compound  space group  experiment  functional  formation energy [eV/atom]
ordered Ba0.5Sr0.5AgSF  P4mm, tetragonal  -  r²SCAN  -2.27
Bi2In3Sr  C2/m, monoclinic  -  r2SCAN+rVV10  -0.33
HfSrSi2O7  C2, monoclinic  -  r²SCAN  -3.35
Ga4In2Ag5  C2/m, monoclinic  -  r²SCAN  0.06
SrNi2Ge  Pmmn  -  r²SCAN  -0.42
RbSrCdBr5  C2/c  -  r2SCAN+rVV10  -1.75
InAuCa2  P4/mmm, tetragonal  -  r²SCAN  -0.69
ZrNiAl3  P21/m  -  r²SCAN  -0.58
Sn2In6CuCa2  P4/mmm, tetragonal  -  r²SCAN  -0.31
Sr2RhAuIn4  Amm2  -  r²SCAN  -0.62
ordered Cs0.5Rb0.5SnAs  P3m1, trigonal  -  r2SCAN+rVV10  -0.50
RhF4  P2_1/c, monoclinic  -  r2SCAN+rVV10  -1.63
TlCs2As  Amm2, orthorhombic  -  r2SCAN+rVV10  -0.43
Zn2Ag5Ca5  C2/m, monoclinic  -  r²SCAN  -0.26
SnAu5  Cmmm, orthorhombic  SnAu5 (ζ′, hcp, R32): formation enthalpy = -34.8 kJ/mol  r²SCAN  0.02
Ni2VO3(PO4)  Cm  -  r2SCAN+U  -2.02
IrSr2Si  Amm2, orthorhombic  -  r²SCAN  -0.56
AgCa2Ge  Fm-3m, cubic  -  r²SCAN  -0.52
InSc5  Cmmm, orthorhombic  -  r²SCAN  -0.21
InNi14Ta  P4/mmm, tetragonal  -  r²SCAN  -0.06
InMg4Ba2Ge3  P-4m2, tetragonal  -  r²SCAN  -0.50
Ga12IrLa2  P4/nbm, tetragonal  -  r²SCAN  -0.51
Au2Hf  I4/mmm, tetragonal  -  r²SCAN  -0.60
TlInCl2  Amm2  -  r2SCAN+rVV10  -1.10
NH4MgBr3  P6_3, hexagonal  -  r2SCAN+rVV10  -0.96
Mo2VNaO8  C2/m, monoclinic  -  r2SCAN+U  -2.13
AlCuNiHf  P6_3mc, hexagonal  -  r²SCAN  -0.51
AlGa2Ta5  I4/mcm, tetragonal  -  r²SCAN  -0.31
AuAgBa4  P4/mmm, tetragonal  -  r²SCAN  -0.33
Zn2SnSe4  P-42m  -  r2SCAN+rVV10  -0.63
Fe3Mo  Pm-3n, cubic  -  r²SCAN  0.16
K2VCl6  Pnnm  -  r2SCAN+U+rVV10  -1.75